## CH<sub>3</sub>CH<sub>2</sub>CH<sub>3</sub>/CoSi<sub>2</sub>(111) (Si-terminated)
r²SCAN+rVV10//rev-vdW-DF2 results
remark: the same calculation in rev-vdW-DF2 missed its lab check on binding energies
adsorption free energy in the harmonic approximation at 200 °C and 10 Pa: 0.78 eV
adsorption free energy in the harmonic approximation at 300 °C and 10 Pa: 0.99 eV
adsorption free energy in the harmonic approximation at 400 °C and 10 Pa: 1.20 eV

## bare Ru(0001) substrate, ordered monolayer of the sulfonic acid C18H38O3S (R-SO3H → RSO3* + ½ H2, R = octadecyl), 3.97 × 10¹⁴ molecules/cm², 1 per cell
r²SCAN+rVV10 on rev-vdW-DF2 geometries results
remark: this kind of calculation missed its lab check; such changes were mostly too negative
ΔΦ: -2.90 eV

## HF-induced splitting of Si(OH)<sub>3</sub>-NHBH<sub>2</sub> (SiBN model cluster) at its Si–N bond with H<sub>3</sub>O⁺ as co-reactant under aqueous conditions, explicit solvation by 3 extra waters, 1 molar etchant in preassociated form, associative channel
PBE0-D3(BJ)/SMD//B3LYP-D4 results
remark: this method missed its lab check; ωB97M-V's Si-N barriers are far below those from measured etch rates
maximum Gibbs energy rise from the reactants or any minimum to a later transition state at 25 °C: 64.4 kJ mol⁻¹
common logarithm of the transition-state theory (TST) rate per bond per second with 1 molar pre-associated etchant at 25 °C: 1.5

## tetragonal GeO<sub>2</sub>, point defect Ag<sub>Ge</sub>, ground-state structure at each charge state q
DD-r²SCAN results
remark: the supercell may bias an open shell's anisotropy; not checked against measurements
rate of change of formation energy with (001) in-plane biaxial tensile strain at charge 0: -180 meV/%
∂E<sub>form</sub>/∂ε for [100] uniaxial loading with free lateral relaxation, tensile strain positive, charge 0: -47 meV/%